Task: estimate the SOGGA11 result for the Ni-Cu-Ga compound Ni$_3$Cu$_3$Ga$_2$ (space group Pmmm).
Answer: mean atomic volume 12.8 Å³/atom